First-principles data

We ran r2SCAN+rVV10 on a C atom (in CH3; bonded to 3 H, and to Ga of the surface) of reacted SiHMe3 (split into C2H7Si (on N) and CH3 (on Ga)) on bare (10-10) face of GaN (adsorbed at an areal density of 1.01/nm²) (remark: other products may be lower) and found that its C–H bond length is 1.09 angstrom, its bond length between adsorbate C and surface Ga is 1.97 angstrom and its height relative to the topmost heavy atom of the surface before adsorption is 2.0 angstrom.